[PBEsol] RbLiZnTe₂ in P3m1: elastic Debye temperature = 190.3 K
[LDA] NaCuS in P6₃/mmc: elastic Debye temperature = 359.1 K